First-principles data

ZrTaFeAl$_{3}$ (R3m) by DFT-PBEsol → lowest optical phonon frequency at Γ (imaginary shown as negative) 95.42 cm^-1
CaBiN (Pmmn) by DFT (LDA) → lowest optical phonon frequency at Γ (imaginary shown as negative) 57.12 cm^-1
ordered ZrZnGa$_{0.5}$Al$_{0.5}$ (P$\bar{6}$m2) by PET-OMAD-S (machine-learned potential) → bulk modulus 110 GPa
Mg$_{3}$BN$_{3}$ (P4/mmm), at 4 gigapascals by DFT-r2SCAN → relative volume variation -2.919 %